{"compound": "a-Sb0.47S0.37Te0.16", "method": "r2SCAN with HSE06's shift", "remark": "a learned potential made the glass; this method failed a lab check: Tauc gap, between like materials", "computed Tauc gap [eV]": 1.002}
{"compound": "a-Ta0.54Hf0.25Ti0.06Te0.15O2.27", "method": "r2SCAN with HSE06's shift", "remark": "a learned potential made the glass", "computed Tauc gap [eV]": 4.256, "index of refraction (n) for 633 nm light": 2.096}
{"compound": "amorphous silicon boron aluminum oxynitride (Si0.75B0.13Al0.12O1.458N0.278)", "method": "r2SCAN with HSE06's shift", "remark": "a learned potential made the glass", "computed Tauc gap [eV]": 6.104, "index of refraction (n) for 633 nm light": 1.535}
{"compound": "amorphous Al56B44 oxynitride with 10% N", "method": "r2SCAN with HSE06's shift", "remark": "a learned potential made the glass", "computed Tauc gap [eV]": 6.208, "index of refraction (n) for 633 nm light": 1.632}